Simulation summary

[HSE06 on r2SCAN geometries] a-InGaZnO4 (low density, 5.53 g/cc), O atom (bonded to 2 In and 2 Zn at 2.03 to 2.19 Å), pristine structure from quench run 7 (remark: such values missed their lab check; a learned potential made the glass): quadrupole coupling C_Q of ¹⁷O = -3.89 MHz